| crystal | space group | system | functional | remark | principal ⁴⁵Sc hyperfine value (smallest in size) [MHz] | principal ⁴⁵Sc hyperfine value (middle in size) [MHz] | principal ⁴⁵Sc hyperfine value (largest in size) [MHz] | core-polarization part of the isotropic ⁴⁵Sc hyperfine coupling [MHz] |
|---|---|---|---|---|---|---|---|---|
| monoclinic hafnium(IV) oxide | P2_1/c, #14 | Sc substitutional on Hf complexed with H at an interstitial site, charge -1, spin 1/2, about C1 symmetry, nucleus: Sc with 7 O at 2.10 to 2.23 Å and 1 H at 2.38 Å, part of the defect, 4.14 Å from the atom with the most spin | HSE | transition-metal guests' couplings missed their lab check; this charge is never the stable one | -0.31 | 0.78 | -1.69 | -1.99 |
| 4H-carborundum | P6_3mc, #186 | As substitutional on Si complexed with a Sc substitutional on Si, 4H polytype, charge +1, spin 1/2, on the hexagonal site of Si and the quasi-cubic site of Si, about Cs symmetry, nucleus: Sc with 5 C at 2.09 to 2.89 Å, part of the defect, 2.16 Å from the atom with the most spin | HSE | transition-metal guests' couplings missed their lab check | 32.0 | 35.8 | 130 | -14.7 |